When Ba2Pd3Sn5 (Ibam) is calculated with r2SCAN, the plasma frequency is 3.35 eV, the rms Fermi velocity is 5.34 ×10⁵ m/s, the resistivity times mean free path is 24.8 ×10⁻¹⁶ Ω m², the lowest plasma frequency is 3.02 eV, the highest plasma frequency is 3.53 eV and the resistivity times mean free path along best axis is 22.6 ×10⁻¹⁶ Ω m². We ran r2SCAN on La3 Mn1 Pd12 (P4/mmm) and found that its electrons per atom (filled shells, La 5d) is 2.2, its band centre from the Fermi level (filled shells, La 5d) is -2.96 eV, its electrons per atom (filled shells, La 4f) is 0.3, its band centre from the Fermi level (filled shells, La 4f) is -2.39 eV, its electrons per atom (filled shells, Mn 3d) is 5.4 and its band centre from the Fermi level (filled shells, Mn 3d) is -2.98 eV. We ran r²SCAN+rVV10 on Se3 Y2 (Fddd) and found that its gap slope with pressure is -78.7 meV/GPa, its computed gap slope with log volume is 3.60 eV, its computed least direct gap slope with log volume is 3.85 eV and its hydrostatic bulk modulus is 45.7 GPa. We ran r2SCAN on Cu3 Er3 Sb4 (I$\bar{4}$3d) and found that its field gradient Vzz (Cu) is 0.50 ×10²¹ V/m², its field gradient's asymmetry (Cu) is 0.00, its quadrupole coupling size (Cu) is 2.66 MHz, its highest NQR line (Cu) is 1.33 MHz, its field gradient Vzz (Sb) is -16.5 ×10²¹ V/m² and its field gradient's asymmetry (Sb) is 0.00. When Lu2O3 (Ia-3) is calculated with r2SCAN, the distance to the next valence band is 0.00 eV. We ran r²SCAN+U on H3 La3 O8 V1 (P2$_1$/m) and found that its field gradient Vzz (V) is 11.5 ×10²¹ V/m², its field gradient's asymmetry (V) is 0.06, its quadrupole coupling size (V) is 14.4 MHz and its highest NQR line (V) is 3.09 MHz. When orthorhombic NaBH$_4$ is calculated with r2SCAN, the electron density of states mass is 1.5 m_e, the effective density of conduction states at 300 K is 4.6e+19 per cm³, the distance to the next conduction band is 0.00 eV, the hole mass is 3.4 m_e, the hole density of states mass is 4.1 m_e and the effective density of valence states at 300 K is 2.1e+20 per cm³. When La6 Si11 (P2$_1$/c) is calculated with r2SCAN, the states at the Fermi level per eV per atom of its element (La 5d) is 0.43, the states at the Fermi level per eV per atom of its element (La 4f) is 0.11 and the states at the Fermi level per eV per atom of its element (Si 3p) is 0.19.